First-principles data

LaMnCuGe₂ (P4/nmm) by r2SCAN meta-GGA => spin polarization of the current (negative for minority spin) 0.0 %, ωp,min over all directions 1.29 eV, ħω_p (largest principal component) 2.51 eV, resistivity–mean free path product 33.5 10⁻¹⁶ Ω m², resistivity times electron mean free path along the axis where the product is smallest 25.5 10⁻¹⁶ Ω m², ρ × λ (worst-case axis) 90.1 10⁻¹⁶ Ω m²